DFT results

formula, theory, remark, thermochemical threshold energy at 0 K [eV]
dissociation of an isolated SbO2Br molecule into SbOBr and O⁻ upon capture of a free electron, ωB97M-V//ωB97X-D3(BJ), not checked against measurements, 0.63
gas-phase dissociative ionization e⁻ + Zn(NEtMe)2 → Zn(NEtMe)⁺ + NEtMe + 2 e⁻, B2GP-PLYP-D3(BJ)//ωB97X-D3(BJ), not checked against measurements, 10.24
gas-phase dissociative ionization e⁻ + IrMe2 → IrMe + CH3⁺ + 2 e⁻, B2GP-PLYP-D3(BJ)//ωB97X-D3(BJ), not checked against measurements, 12.41
gas-phase dissociative ionization e⁻ + Hf(MeCp)2(OMe) → Hf(MeCp)(OMe) + MeCp⁺ + 2 e⁻, r2SCAN-D4//ωB97X-D3(BJ), not checked against measurements; a ground state's spin is unsure, 12.18
the gas-phase dissociative ionization e⁻ + IrF → Ir⁺ + F + 2 e⁻, PBE0-D3(BJ)//ωB97X-D3(BJ), "not checked against measurements; includes a large, rough spin-orbit shift; a ground state's spin is unsure", 12.80
gas-phase dissociative electron attachment e⁻ + Zr(NCO)(OMe)3 → Zr(OMe)3 + NCO⁻, PBE0-D3(BJ)//ωB97X-D3(BJ), not checked against measurements, 1.77
gas-phase dissociative electron attachment e⁻ + BH2(OSiMe3) → BH(OSiMe3)⁻ (rearranged) + H, B2GP-PLYP-D3(BJ)//ωB97X-D3(BJ), not checked against measurements, 3.04
gas-phase electron-impact dissociative ionization e + MoCl2Br2 → MoCl2Br⁺ + Br + 2e, r2SCAN-D4//ωB97X-D3(BJ), not checked against measurements, 11.75
the gas-phase dissociative electron attachment e⁻ + SnMeF2 → SnF2 + CH3⁻, CCSD(T)//ωB97X-D3(BJ), not checked against measurements, 0.66
dissociation of an isolated SiH2Br2 molecule into SiH2Br and Br⁻ upon capture of a free electron, B2GP-PLYP-D3(BJ)//ωB97X-D3(BJ), not checked against measurements, 0.65
gas-phase dissociative electron attachment e⁻ + SnMe3(CH2tBu) → SnMe3 + CH2tBu⁻, PBE0-D3(BJ)//ωB97X-D3(BJ), not checked against measurements, 2.80
gas-phase ion-pair formation e⁻ + AsMe2(NCO) → AsMe(NCO)⁺ + CH3⁻ + e⁻, PBE0-D3(BJ)//ωB97X-D3(BJ), not checked against measurements, 10.71
gas-phase dissociative ionization e⁻ + TiCl3(NHtBu) → TiCl3 + NHtBu⁺ (rearranged) + 2 e⁻, PBE0-D3(BJ)//ωB97X-D3(BJ), not checked against measurements, 8.19
the gas-phase ion-pair formation e⁻ + MoOS → MoS⁺ + O⁻ + e⁻, ωB97M-V//ωB97X-D3(BJ), not checked against measurements, 12.04
the gas-phase ion-pair formation e⁻ + Ir(EtCp)(C2H4)2 → Ir(EtCp)(C2H4)⁻ + C2H4⁺ + e⁻, ωB97M-V//ωB97X-D3(BJ), not checked against measurements, 11.45
gas-phase dissociative electron attachment e⁻ + TaMeCl4 → TaCl4 + CH3⁻, r2SCAN-D4//ωB97X-D3(BJ), not checked against measurements, 2.39
"dissociative electron ionisation of an isolated SiH3(NCO) molecule giving neutral SiH2(NCO), H⁺ and 2 outgoing electrons", r2SCAN-D4//ωB97X-D3(BJ), not checked against measurements, 17.30
the gas-phase dissociative electron attachment e⁻ + SbCl5 → SbCl4 + Cl⁻, PBE0-D3(BJ)//ωB97X-D3(BJ), not checked against measurements, -1.20
gas-phase dissociative ionization e⁻ + ZnEt(NCO) → ZnEt + NCO⁺ + 2 e⁻, ωB97M-V//ωB97X-D3(BJ), not checked against measurements, 16.22
gas-phase dissociative ionization e⁻ + TiCpBr2 → TiBr2⁺ + Cp + 2 e⁻, PBE0-D3(BJ)//ωB97X-D3(BJ), not checked against measurements, 11.95
gas-phase ion-pair formation e⁻ + SiCl3(NEt2) → SiCl3⁻ + NEt2⁺ (rearranged) + e⁻, PBE0-D3(BJ)//ωB97X-D3(BJ), not checked against measurements, 6.31
gas-phase electron-impact dissociative ionization CrS + e⁻ → Cr⁺ + S + 2e⁻, CCSD(T)//ωB97X-D3(BJ), not checked against measurements, 9.94
the gas-phase dissociative ionization e⁻ + SnMe2(iPr) → SnMe2⁺ + iPr + 2 e⁻, ωB97M-V//ωB97X-D3(BJ), not checked against measurements, 8.99
the gas-phase dissociative ionization e⁻ + SnMe2Br2 → SnMe2Br + Br⁺ + 2 e⁻, r2SCAN-D4//ωB97X-D3(BJ), not checked against measurements, 15.26
the gas-phase dissociative electron attachment e⁻ + ZnH(NH2) → ZnH + NH2⁻, PBE0-D3(BJ)//ωB97X-D3(BJ), not checked against measurements, 2.93
gas-phase dissociative ionization e⁻ + Se(NHMe)2 → Se(NHMe)⁺ + NHMe + 2 e⁻, ωB97M-V//ωB97X-D3(BJ), not checked against measurements, 10.18
reaction SnF(NH2)(g) + e⁻ → Sn(NH2)⁺(g) + F⁻(g) + e⁻, CCSD(T)//ωB97X-D3(BJ), not checked against measurements, 8.52
gas-phase dissociative ionization e⁻ + TiF4(NHMe2) → TiF4⁺ + HNMe2 + 2 e⁻, PBE0-D3(BJ)//ωB97X-D3(BJ), not checked against measurements, 15.22
gas-phase dissociative ionization e⁻ + MoO2EtCl → MoO2Et + Cl⁺ + 2 e⁻, PBE0-D3(BJ)//ωB97X-D3(BJ), not checked against measurements, 17.24
"dissociative electron ionisation of an isolated SnH(CF3) molecule giving neutral Sn(CF3), H⁺ and 2 outgoing electrons", r2SCAN-D4//ωB97X-D3(BJ), not checked against measurements, 16.14
gas-phase dissociative ionization e⁻ + GeMeEt → GeMe + C2H5⁺ + 2 e⁻, ωB97M-V//ωB97X-D3(BJ), not checked against measurements, 10.54
the gas-phase dissociative ionization e⁻ + AlClI → AlCl + I⁺ + 2 e⁻, B2GP-PLYP-D3(BJ)//ωB97X-D3(BJ), not checked against measurements, 11.88